Simulation summary

Within LDA, a neutral Sb vacancy (site 1 of 2) in Ga3SbAs2 (space group P3m1) (48-atom cell, from the pure elements) (remark: doubtful: it includes the strain energy of another functional's geometry) is found to have a formation energy of 2.70 eV.
A neutral Si vacancy (site 4 of 4) in Ge2Si (space group P3m1) (36-atom cell) was studied in PBE, where its mean outward shift of the defect site's first shell of neighbours equals -0.233 Å and its largest shift of a host atom equals 0.327 Å.